First-principles data

SiH2Cl adsorbed on the Ni/Si-terminated (111) surface of NiSi precovered with 1.3 iPr-amd per nm², 1.54 nm² cell, iPr-amd: N,N'-diisopropylacetamidinate by optB88-vdW//rev-vdW-DF2 (remark: the same calculation in rev-vdW-DF2 missed its lab check on clean surfaces) → formation energy (against SiH4(g), HCl(g) and H2(g)) -1.78 eV
Ir(C2H4)2Cp adsorbed on Ir(211) precovered with 7.7 NH per nm², 1.82 nm² cell by optB88-vdW//rev-vdW-DF2 (remark: the same calculation in rev-vdW-DF2 missed its lab check on clean surfaces) → formation energy (against Ir(C2H4)2Cp(g)) -0.85 eV, change in adsorption energy from the clean surface (positive if weaker) 3.88 eV
N_O defect in a-In-Ga-Zn-O with a cation ratio of In:Ga:Zn = 2:3:1, O site with d(O–Ga) = 1.98 Å and d(O–In) = 2.14, 2.20, 2.28 Å in the defect-free cell, εF at CBM, μ = ½E(N2) and ½E(O2) by hybrid DFT (HSE06) (remark: a learned potential made the glass; not checked against measurements, and a related check on crystals missed; one site in one model) → formation energy (charge +1) 4.60 eV
Rh(CH2CHCH) on Rh(100) by RPBE//rev-vdW-DF2 (remark: the same calculation in rev-vdW-DF2 missed its lab check) → formation energy (against Rh(s), CH4(g) and H2(g)) 3.79 eV
C* on Si-terminated NiSi2(111) pre-covered with 15.6 Si nm⁻², cell cross-section 1.15 nm^2 by RPBE//rev-vdW-DF2 (remark: the same calculation in rev-vdW-DF2 missed its lab check on clean surfaces; the surface itself rearranges; an adsorbed state may be short-lived) → formation energy (against CH4(g) and H2(g)) 3.41 eV, change in adsorption energy from the clean surface (positive if weaker) 0.07 eV
N on O's site in amorphous In-Ga-Zn oxide (In:Ga:Zn = 2:2:1), at an O site originally bonded to Ga at 1.85 Å, Ga at 1.86 Å, In at 2.25 Å, Fermi level at the conduction band minimum, against ½N2 and ½O2 by HSE06 (relaxed in HSE06) (remark: a learned potential made the glass; not checked against measurements, and a related check on crystals missed; one site in one model; includes a lasting rearrangement of the glass) → formation energy (charge -1) 4.05 eV
adsorbed SiBr2Cl on Si-terminated Mo3Si(110) carrying 11.8 pre-adsorbed O per nm², cell cross-section 1.35 nm^2 by r2SCAN+rVV10//rev-vdW-DF2 (remark: the same calculation in rev-vdW-DF2 missed its lab check on clean surfaces; the surface itself rearranges; the layer rearranges into a higher form than its reference, and a lower one may exist; the layer has a lower arrangement that the search missed) → formation energy (against HCl(g), SiH4(g), HBr(g) and H2(g)) -3.50 eV, change in adsorption energy from the clean surface (positive if weaker) 0.47 eV
SiCl3 adsorbed on Ni-terminated δ-Ni2Si(100) (axes b < a < c) precovered with 2.9 PF3 per nm², 1.05 nm² cell by rev-vdW-DF2 (remark: this method missed its lab check on clean surfaces) → formation energy (against HCl(g), SiH4(g) and H2(g)) -3.86 eV, change in adsorption energy from the clean surface (positive if weaker) 0.10 eV
a Ga vacancy near the interface of pseudomorphic Al0.25Ga0.75N on GaN(0001), 3.6 Å into the GaN from interface 1, the Ga face, (0001), of GaN against Al0.25Ga0.75N, at a site bonded to 4 N, Fermi level at the VBM of GaN, against α-Ga by HISS (remark: one site in one model; the defect moves or rebonds away from this site; includes a wider rearrangement of the stack; a hybrid's energy for a metal is a doubtful reference; not checked against measurements) → formation energy (charge +4) 4.45 eV
interstitial molecular N2 in amorphous gallium zinc oxide (Ga:Zn = 1:2), adjacent to a void, where the charge 0 state is an N2 molecule with one N bound to Zn (2.33 Å) and one bound to no metal, Fermi energy at the conduction band edge, relative to gaseous N2 by HISS (remark: a learned potential made the glass; not checked against measurements; without dispersion; one site in one model) → formation energy (charge 0) 0.41 eV
O vacancy near the amorphous ZrO2/amorphous SiO2 interface, d = 1.3 Å into a-ZrO2 from interface 2, 3 Zr nearest neighbors, EF − EV(a-ZrO2) = 0, O2-molecule chemical potential by HISS (remark: one site in one model; not checked against measurements) → formation energy (charge +1) 1.39 eV, formation energy (charge 0) 5.83 eV
additional Ta atom adsorbed on the Al-terminated (110) surface of Al3Ta carrying 17.9 preadsorbed Ta per nm², cell cross-section 1.4 nm^2 by optB88-vdW//rev-vdW-DF2 (remark: the same calculation in rev-vdW-DF2 missed its lab check on clean surfaces) → formation energy (against Ta(s)) 0.21 eV, change in adsorption energy from the clean surface (positive if weaker) -1.94 eV
As on In's site near the interface of HfO2 on In-terminated InAs(001), 0.1 Å into the amorphous HfO2 from interface 2, the lower cation-terminated (001) face of InAs against HfO2, at a site bonded to 2 As + 3 O, Fermi level at the VBM of InAs, against grey As and tetragonal In by DFT (r2SCAN) (remark: one site in one model; includes a wider rearrangement of the stack; not checked against measurements) → formation energy (charge 0) 0.73 eV
an As vacancy near the interface of Al2O3 on As-terminated In0.5Ga0.5As(001), 1.1 Å into the In0.5Ga0.5As from interface 1, the upper As-terminated (001) face of In0.5Ga0.5As against Al2O3, at a site bonded to 1 Al + 1 Ga + 1 In, Fermi level at the VBM of In0.5Ga0.5As, against grey As by DFT (r2SCAN) (remark: one site in one model; not checked against measurements) → formation energy (charge -1) 2.36 eV
atomic N adsorbed on Mo(110) precovered with 3.6 PF3 per nm², 1.12 nm² cell by r2SCAN+rVV10//rev-vdW-DF2 (remark: the same calculation in rev-vdW-DF2 missed its lab check on clean surfaces) → formation energy (against NH3(g) and H2(g)) -0.89 eV, change in adsorption energy from the clean surface (positive if weaker) 0.06 eV
surface-bound CH2NCHCH on aluminum-terminated Ni2Al3(10-11) by rev-vdW-DF2 (remark: this method missed its lab check) → formation energy (against CH4(g), NH3(g) and H2(g)) 2.46 eV
interstitial O near the a-ZrO2/a-Al2O3 interface, 1.5 Å into the amorphous Al2O3 from interface 1, bonded to 1 Al + 3 Zr at charge +2, bonded to 3 Al + 1 Zr at charge -2, Fermi level at the VBM of amorphous ZrO2, against O2 molecules by HISS (remark: one site in one model; includes a wider rearrangement of the stack; not converged with the cell's size; not checked against measurements) → formation energy (charge -2) 4.63 eV
Al(C2H5)(hfac) adsorbed on Al/Cu-terminated θ-CuAl2(101), hfac: hexafluoroacetylacetonate by optB88-vdW//rev-vdW-DF2 (remark: the same calculation in rev-vdW-DF2 missed its lab check) → formation energy (against Al(s), CH4(g), H2O(g), HF(g) and H2(g)) 6.83 eV
Al(Me-amd)(CH3) adsorbed on Al-terminated NiAl(100), Me-amd: N,N'-dimethylacetamidinate by r2SCAN+rVV10//rev-vdW-DF2 (remark: the same calculation in rev-vdW-DF2 missed its lab check) → formation energy (against Al(s), CH4(g), NH3(g) and H2(g)) 1.71 eV
SiHBr adsorbed on Si-terminated Mo5Si3(110) by rev-vdW-DF2 (remark: this method missed its lab check) → formation energy (against SiH4(g), HBr(g) and H2(g)) -1.85 eV
SiFN(CH3)2 adsorbed on Si/Ti-terminated C54-TiSi2(131) (axes a < b < c) by rev-vdW-DF2 (remark: this method missed its lab check) → formation energy (against CH4(g), NH3(g), SiH4(g), HF(g) and H2(g)) -1.63 eV
one N atom replacing one O atom in amorphous Ga-Zn oxide (Ga:Zn atomic ratio 5:1), O site originally coordinated by three Ga at 1.84, 1.86 and 2.01 Å, Fermi level at the CBM, relative to ½N2 and ½O2 by HSE06 (relaxed in HSE06) (remark: a learned potential made the glass; not checked against measurements, and a related check on crystals missed; one site in one model; may include the glass's own relaxation) → formation energy (charge 0) 4.56 eV, formation energy (charge -1) 3.34 eV
interstitial O in amorphous In-Ga oxide (In:Ga = 2:1), mean over 4 sites with 2 In + 1 Ga around the defect's anion, Fermi level at the conduction band minimum, against ½O2 by hybrid DFT (HSE06) (remark: a learned potential made the glass; not checked against measurements, and a related check on crystals missed) → formation energy (charge -2) -0.81 eV
interstitial H near the interface of HfO2 on Ge(001), 0.1 Å into the Ge from interface 2, the lower (001) face of Ge against HfO2, bonded to 1 O at charge +1, bonded to 1 O at charge -1, Fermi level at the VBM of Ge, against H2 molecules by DFT (r2SCAN) (remark: one site in one model; includes a wider rearrangement of the stack; the H stays a proton, with its electrons on the stack's own atoms; not checked against measurements) → formation energy (charge 0) 0.11 eV, formation energy (charge -1) 0.30 eV
Ta(cyclo[CCHCHCHCH])Cp adsorbed on N-terminated ε-TaN(10-11) by rev-vdW-DF2 (remark: this method missed its lab check; an adsorbate's ring lies on the surface, and has nearly left its metal) → formation energy (against Ta(s), CH4(g) and H2(g)) 7.53 eV
SiH3SiH2 adsorbed on Co/Si-terminated CoSi(100) precovered with 13.7 Si per nm², 1.17 nm² cell by optB88-vdW//rev-vdW-DF2 (remark: the same calculation in rev-vdW-DF2 missed its lab check on clean surfaces) → formation energy (against SiH4(g) and H2(g)) -0.92 eV, change in adsorption energy from the clean surface (positive if weaker) 1.20 eV
Zr(MeCp)(CH3) adsorbed on Si-terminated ZrSi2(021) (axes c < a < b) by r2SCAN+rVV10//rev-vdW-DF2 (remark: the same calculation in rev-vdW-DF2 missed its lab check) → formation energy (against Zr(s), CH4(g) and H2(g)) 4.47 eV
interstitial O near the a-Al2O3/a-SiO2 interface, 3.4 Å into the amorphous Al2O3 from interface 1, bonded to 1 O + 1 Si at charge +1, bonded to 2 Si at charge -2, Fermi level at the VBM of amorphous Al2O3, against O2 molecules by hybrid DFT (HSE06) (remark: one site in one model; includes a wider rearrangement of the stack; the defect moves or rebonds away from this site; not converged with the cell's size; an unsure charge correction; not checked against measurements) → formation energy (charge -2) 4.10 eV
substitutional N_O near the interface of SiO2 on a Si3N4 substrate, 0.3 Å into the amorphous Si3N4 from interface 2, at a site bonded to 2 Si, Fermi level at the VBM of amorphous Si3N4, against N2 molecules and O2 molecules by HISS (remark: one site in one model; not checked against measurements) → formation energy (charge +1) 4.41 eV, formation energy (charge 0) 5.14 eV, formation energy (charge -1) 7.15 eV
SiH2OCH(CH3)2 on the mixed silicon/titanium-terminated Ti5Si3 (0001) surface by RPBE//rev-vdW-DF2 (remark: the same calculation in rev-vdW-DF2 missed its lab check; the program warned about an electronic state) → formation energy (against CH4(g), H2O(g), SiH4(g) and H2(g)) 0.60 eV
HfNF2 on the mixed hafnium/nitrogen-terminated HfN (100) surface by r2SCAN+rVV10//rev-vdW-DF2 (remark: the same calculation in rev-vdW-DF2 missed its lab check) → formation energy (against Hf(s), HF(g), NH3(g) and H2(g)) -5.81 eV
interstitial O near the interfaces of the Si(110)/SiO2/HfO2 stack, 0.4 Å into the Si from interface 1, the upper (110) face of Si against SiO2, bonded to 2 Si at charge 0, Fermi level at the VBM of Si, against O2 molecules by DFT (r2SCAN) (remark: one site in one model; not checked against measurements) → formation energy (charge 0) -3.83 eV